Calculated properties

Ruddlesden–Popper TiLaLiO4 by r2SCAN meta-GGA => ρ_calc 4.98 g/cc, formation energy ΔE_cp relative to the most competing phases 23 meV atom⁻¹, E_coh 6.39 eV per atom
monoclinic AsTe2 [C2, #5] by r2SCAN+rVV10 => ρ_calc 5.77 g/cc, formation energy ΔE_cp relative to the most competing phases 48 meV atom⁻¹, E_coh 2.63 eV per atom
monoclinic Na2GeS3 [P21/c, #14] by r2SCAN+rVV10 => ρ_calc 2.61 g/cc, formation energy ΔE_cp relative to the most competing phases -10 meV atom⁻¹, E_coh 3.59 eV per atom; vs experiment: density = 2.51 g/cm³ (monoclinic)
orthorhombic Pt4Ir4W3Ta [Amm2, #38] by r2SCAN meta-GGA => ρ_calc 20.95 g/cc, formation energy ΔE_cp relative to the most competing phases 126 meV atom⁻¹, E_coh 7.28 eV per atom, Fermi-level density of states 0.55 per eV per atom
orthorhombic Pd3Se [Cmcm, #63] by r2SCAN meta-GGA => ρ_calc 9.93 g/cc, formation energy ΔE_cp relative to the most competing phases 20 meV atom⁻¹, E_coh 3.90 eV per atom, Fermi-level density of states 0.26 per eV per atom
cubic Sn2Cs2Te3 [I213, #199] by r2SCAN+rVV10 => ρ_calc 3.90 g/cc, formation energy ΔE_cp relative to the most competing phases 148 meV atom⁻¹, E_coh 2.93 eV per atom
rhombohedral Co3LiGeO8 [R-3m, #166] by r2SCAN meta-GGA => ρ_calc 4.84 g/cc, formation energy ΔE_cp relative to the most competing phases 63 meV atom⁻¹, E_coh 4.70 eV per atom, Fermi-level density of states 0.22 per eV per atom
tetragonal Sn2YBaSe [P4/nmm, #129] by r2SCAN+rVV10 => ρ_calc 5.97 g/cc, formation energy ΔE_cp relative to the most competing phases 189 meV atom⁻¹, E_coh 4.42 eV per atom, Fermi-level density of states 0.44 per eV per atom
Cs4CdAs14 [C2] by r2SCAN+rVV10 => ρ_calc 4.12 g/cc, E_coh 2.81 eV per atom
TlAlF6 [R-3] by r2SCAN+rVV10 => ρ_calc 5.85 g/cc, formation energy ΔE_cp relative to the most competing phases 37 meV atom⁻¹, E_coh 4.38 eV per atom
tetragonal AlHf9Si4 [I4/mcm, #140] by r2SCAN meta-GGA => ρ_calc 11.05 g/cc, formation energy ΔE_cp relative to the most competing phases 68 meV atom⁻¹, E_coh 6.36 eV per atom, Fermi-level density of states 0.69 per eV per atom
Zn2Ge3As2Te [P-4m2] by r2SCAN+rVV10 => ρ_calc 5.47 g/cc, formation energy ΔE_cp relative to the most competing phases 33 meV atom⁻¹, E_coh 3.23 eV per atom
fluorite-type magnesium fluoride by r2SCAN meta-GGA => ρ_calc 3.50 g/cc, formation energy ΔE_cp relative to the most competing phases 162 meV atom⁻¹, E_coh 4.83 eV per atom; vs experiment: MgF2 (P42/mnm): density = 3.18 g/cm³ (Irtran-1), cohesive energy = 4.91 eV per atom (heats of formation)
trigonal Zn3LuAs3 [P-3m1, #164] by r2SCAN meta-GGA => ρ_calc 6.76 g/cc, formation energy ΔE_cp relative to the most competing phases 55 meV atom⁻¹, E_coh 3.07 eV per atom, Fermi-level density of states 0.12 per eV per atom
tetragonal Al2CuAgTe4 [I-4, #82] by r2SCAN meta-GGA => ρ_calc 5.26 g/cc, formation energy ΔE_cp relative to the most competing phases 7 meV atom⁻¹, E_coh 3.30 eV per atom
tetragonal Ir4Ho3Sr2Ge4Si6 [P4/mbm, #127] by r2SCAN meta-GGA => ρ_calc 8.74 g/cc, formation energy ΔE_cp relative to the most competing phases 134 meV atom⁻¹, Fermi-level density of states 0.43 per eV per atom